DFT results

We ran DFT (r2SCAN) on Na5TlO4 (space group #61) and found that its hole mass (along c) is 32 m_e, its hole mass (along a) is 33 m_e and its hole mass (along b) is 34 m_e.

When Ni5Rh2Cu2 (space group #12) is calculated with DFT (r2SCAN), the magnetisation is 0.63 T and the spin polarisation at Fermi level is -64 %.

When LiSiH6I (space group #1) is calculated with r²SCAN+rVV10, the energy above hull is 24 meV/atom, the cohesive energy is 2.72 eV/atom, the density is 1.88 g/cm³ and the formation energy with spin-orbit coupling is -0.279 eV/atom.

We ran DFT (r2SCAN) on V3PdN (space group #221) and found that its formation energy is -0.73 eV per atom.

When Li2TlScI6 (space group #146) is calculated with r²SCAN+rVV10, the electrons per atom (filled shells, Tl 6s) is 2.0, the band centre from the valence band top (filled shells, Tl 6s) is -3.96 eV, the electrons per atom (filled shells, Tl 6p) is 1.0, the electrons per atom (filled shells, Sc 3d) is 1.6, the electrons per atom (filled shells, I 5p) is 5.4 and the band centre from the valence band top (filled shells, I 5p) is -1.81 eV.

When ZnFe(O2)F5 (space group #74) is calculated with r²SCAN+U, the bulk over shear modulus is 1.64, the longitudinal sound speed is 4.41 km/s, the transverse sound speed is 2.56 km/s, the mean sound speed is 2.84 km/s, the Debye temperature is 354 K and the minimum lattice thermal conductivity is 0.93 W/(m K).

When YCuAs2 (space group #129) is calculated with DFT (r2SCAN), the wavelength (dip in reflectance) is 490 nm and the reflectance (dip in reflectance) is 38 %.

When C8H12N2NiO4S2 (space group #4) is calculated with r²SCAN+rVV10, the nearest neighbours (N–H) is 1.02 Å, the nearest neighbours (H–C) is 1.09 Å, the nearest neighbours (C–O) is 1.25 Å, the nearest neighbours (C–S) is 1.81 Å and the nearest neighbours (Ni–O) is 2.04 Å.

We ran DFT (r2SCAN) on Zr2ON2 (space group #1) and found that its volume is 13.1 Å³ per atom.

When BaPtSn2 (space group #166) is calculated with DFT (r2SCAN), the electrons per atom (filled shells, Sn 5p) is 3.0 and the band centre from the Fermi level (filled shells, Sn 5p) is -2.75 eV.

When RbBeSbTe3 (space group #11) is calculated with r²SCAN+rVV10, the volume is 34.4 Å³ per atom.

We ran DFT (r2SCAN) on K2GdF6 (space group P-62m) and found that its net magnetic moment is 0.00 μB per atom.